Calculated properties

amorphous SiO2 with 4.1 Si-CH3 per nm², one impact of a neutral 15 eV Ar atom, incident along the normal, aimed at a point 0.1 Å from the highest Si atom, on a line that passes 1.28 Å from H 1.7 Å above the top and 1.40 Å from C 0.8 Å above the top, slab at 0 K, depths below the host's highest atom, negative above it / r2SCAN molecular dynamics (remark: the total energy wasn't well conserved; one trajectory, not a mean; a learned potential made the glass) / kinetic energy of the slab (at 1.3 fs) 0.00 eV / kinetic energy of the slab (at 8.8 fs) 0.00 eV / kinetic energy of the slab (at 16.3 fs) 0.05 eV / kinetic energy of the slab (at 23.8 fs) 0.61 eV / kinetic energy of the slab (at 32.8 fs) 2.19 eV / kinetic energy of the slab (at 44.8 fs) 4.10 eV
fluorinated (-111) surface of monoclinic HfO2 with 18.3 fluorine atoms per square nanometer, one impact of a neutral 50 eV Ne atom, incident along the normal, aimed at a point 0.1 Å from the highest Hf atom, on a line that passes 0.54 Å from F 1.8 Å above the top and 0.10 Å from Hf at the top, slab at 0 K, depths below the host's highest atom, negative above it / r2SCAN molecular dynamics (remark: one trajectory, not a mean) / kinetic energy of the slab (at 263.6 fs) 10.19 eV